Computed values

Al3Sc in Pm-3m, Mo on Sc's site | r²SCAN (remark: not checked against measurements) | relative formation energy of Mo (most stable site = 0) under extreme Al-rich conditions, at which a native defect forms at no energy cost: 0.00 eV | relative formation energy of Mo (most stable site = 0) under extreme Sc-rich conditions, at which a native defect forms at no energy cost: 1.70 eV | E_f − E_f,min for Mo sites at mid-range chemical potentials: 0.00 eV